DFT results

Within r2SCAN on HSE06 geometries, silicon substituting for boron adjacent to a nitrogen vacancy in hexagonal BN (at the measured lattice, charge +1, spin 1/2, about C2 symmetry, nucleus: B with 3 N at 1.44 to 1.47 Å, 2.45 Å from the atom with the most spin, mean of 2 alike) is found to have a boron-11 quadrupole coupling constant (QCC) of 3.65 MHz and a Voronoi spin population of the atom of 0.006 electrons. An N atom (bonded to 3 H, and to Hf of the surface; donating an H bond to O) of intact adsorbed NH3 on hydroxylated (001) surface of monoclinic HfO₂ with 7.6 bridging OH groups per nm² (surface coverage 0.95 nm⁻²) was studied in r2SCAN ΔSCF on r2SCAN+rVV10 geometries (remark: not checked against measurements), where its N 1s chemical shift referenced to the nitrogen atom bonded to 3 H in the free NH₃ molecule equals -0.26 eV, its initial-state N 1s chemical shift referenced to N bonded to 3 H atoms in the free NH₃ molecule equals 1.66 eV and its final-state relaxation contribution to the N 1s chemical shift from nitrogen bonded to 3 hydrogen atoms in the free NH₃ molecule equals -1.92 eV.